GFN1-xTB (tight binding) predicts that CoNi3Si8 [Pm-3m] (+1.5% biaxial strain in the (001) plane) has an energy difference ΔE with respect to the unstrained lattice of 1.406 meV per atom and a mean in-plane stress (negative in compression) of 0.984 GPa. PBEsol gives NiRuSi2 [P21] ((001)-plane biaxial strain: -3.6%) an energy difference ΔE with respect to the unstrained lattice of 40.64 meV per atom and a mean in-plane stress (negative in compression) of -15.73 GPa. MACE-MPA-0 (machine-learned potential) gives TeZr [P-6m2] ((0001)-plane biaxial strain: -0.75%) an energy difference ΔE with respect to the unstrained lattice of 1.276 meV per atom and a mean in-plane stress (negative in compression) of -1.172 GPa. PET-OMat-S (machine-learned potential) predicts that Cu6FeGeS8 [F-43m] ((001)-plane biaxial strain: -0.8%) has an energy difference ΔE with respect to the unstrained lattice of 0.548 meV per atom and a mean in-plane stress (negative in compression) of -0.578 GPa. r²SCAN+D3(BJ) gives O3Sb2 [Fd-3m] ((001)-plane biaxial strain: -0.5%) an energy difference ΔE with respect to the unstrained lattice of 0.250 meV per atom and a mean in-plane stress (negative in compression) of -0.268 GPa. PET-OMat-S (machine-learned potential) predicts that alpha-GaN ((11-20) plane strained biaxially by +3.6%, remaining dimensions unchanged) has an energy difference ΔE with respect to the unstrained lattice of 36.70 meV per atom and a mean in-plane stress (negative in compression) of 12.69 GPa. PBEsol+D3(BJ) gives Zn2PCl [P3m1] (+0.75% biaxial strain in the (0001) plane) an energy difference ΔE with respect to the unstrained lattice of 1.138 meV per atom and a mean in-plane stress (negative in compression) of 1.153 GPa. LDA predicts that t-Te ((10-10)-plane biaxial strain: -0.5%) has an energy difference ΔE with respect to the unstrained lattice of 0.333 meV per atom and a mean in-plane stress (negative in compression) of -0.358 GPa. PBE+D3(BJ) gives In8TeSSe6 [Cm] (+0.8% biaxial strain in the (100) plane) an energy difference ΔE with respect to the unstrained lattice of 0.831 meV per atom and a mean in-plane stress (negative in compression) of 0.556 GPa. MACE-MPA-0 (machine-learned potential) gives Co4HfNbSi4 [Cmmm] ((010)-plane biaxial strain: +0.8%) an energy difference ΔE with respect to the unstrained lattice of 1.489 meV per atom and a mean in-plane stress (negative in compression) of 2.244 GPa. LDA predicts that AsBiGaIn [P3m1] ((11-20) plane strained biaxially by +2%, remaining dimensions unchanged) has an energy difference ΔE with respect to the unstrained lattice of 8.154 meV per atom and a mean in-plane stress (negative in compression) of 2.297 GPa. SevenNet-0 (machine-learned potential) predicts that AsMoP [Cm] (+0.8% uniaxial deformation along [100]) has an energy difference ΔE with respect to the unstrained lattice of 0.381 meV per atom and a tension-positive uniaxial stress of 0.942 GPa. PET-MAD-S 1.6 (machine-learned potential) predicts that C2SiTi [P63mc] ((0001)-plane biaxial strain: +3%) has an energy difference ΔE with respect to the unstrained lattice of 24.27 meV per atom and a mean in-plane stress (negative in compression) of 10.50 GPa. MACE-MPA-0 (machine-learned potential) predicts that Fe2Ni2PdPt [P2/m] (+1.5% [001]/[010] shear strain) has an energy difference ΔE with respect to the unstrained lattice of 0.636 meV per atom and a τ of 1.030 GPa. WC gives a freestanding sheet of ordered PbS0.5Se0.5 (isotropic in-plane strain of +1.5%) an energy difference ΔE with respect to the unstrained lattice of 4.375 meV per atom and an average in-plane stress (tensile positive) of 0.986 N/m. PBE+D3 gives CGe2O2 [I-4m2] ((001) plane strained biaxially by -3%, remaining dimensions unchanged) an energy difference ΔE with respect to the unstrained lattice of 23.66 meV per atom and a mean in-plane stress (negative in compression) of -10.76 GPa. PET-OMat-S (machine-learned potential) predicts that B2 AlNi [Pm-3m] ([001] axis strained by -2.4%, remaining dimensions unchanged) has an energy difference ΔE with respect to the unstrained lattice of 4.602 meV per atom and a tension-positive uniaxial stress of -5.342 GPa. GFN1-xTB (tight binding) predicts that osbornite (NTi) ((110)-plane biaxial strain: +2%) has an energy difference ΔE with respect to the unstrained lattice of 9.205 meV per atom and a mean in-plane stress (negative in compression) of 7.508 GPa. LDA gives ordered Ge0.3Si0.7 [Cm] (+4.5% [001]/[010] shear strain) an energy difference ΔE with respect to the unstrained lattice of 7.056 meV per atom and a τ of 2.466 GPa. PBE gives As2CaCd2 [P-3m1] ((0001) plane strained biaxially by -1.5%, remaining dimensions unchanged) an energy difference ΔE with respect to the unstrained lattice of 5.428 meV per atom and a mean in-plane stress (negative in compression) of -2.153 GPa. PET-OMat-S (machine-learned potential) gives CCr2N2Zr [I4mm] ((001)-plane biaxial strain: -2.4%) an energy difference ΔE with respect to the unstrained lattice of 15.10 meV per atom and a mean in-plane stress (negative in compression) of -8.985 GPa. PBE+D3(BJ) gives rock-salt OZn [Fm-3m] ((001)-plane biaxial strain: -1.6%) an energy difference ΔE with respect to the unstrained lattice of 3.772 meV per atom and a mean in-plane stress (negative in compression) of -3.937 GPa. PET-MAD-S 1.6+D3(BJ) (machine-learned potential) gives Cl4Hf [P2/c] (-1% uniaxial deformation along [001]) an energy difference ΔE with respect to the unstrained lattice of 0.336 meV per atom and a tension-positive uniaxial stress of -0.400 GPa. PET-OMAD-S+D3(BJ) (machine-learned potential) gives ordered Cd0.5Hg0.5S0.25Te0.75 [Pm] ((100)-plane biaxial strain: +1.2%) an energy difference ΔE with respect to the unstrained lattice of 0.940 meV per atom and a mean in-plane stress (negative in compression) of 0.402 GPa.